Within DFT (PBEsol), Mg2CdHgS2Se2 (Pmm2) (remark: doubtful) is found to have an ε(0) of 10. Within r2SCAN meta-GGA, tetragonal AgMgRbTe2 (#119) is found to have an ε(0) of 10. In the lab, ZnS (β, F-43m) shows a static permittivity of 8.6 (300 K). 9R-ZnS was studied in r²SCAN+D3(BJ)-ATM, where its ε(0) equals 8. orthorhombic Mg2PN3 (#36) was studied in DFT (PBEsol), where its ε(0) equals 10. triclinic Zn2HgBeMg2Te3S3 (#1) was studied in r2SCAN meta-GGA, where its ε(0) equals 10. Within r2SCAN meta-GGA, orthorhombic AlGa4In2P7 (#44) (under uniaxial strain of +2% in the [100] direction) is found to have an ε(0) of 12. rhombohedral IrNaSe2 (#160) was studied in DFT (PBEsol) (remark: doubtful), where its ε(0) equals 16. trigonal AlSiCN (#156) (-1.2% isotropic strain within the (0001) plane) was studied in r2SCAN meta-GGA, where its ε(0) equals 9.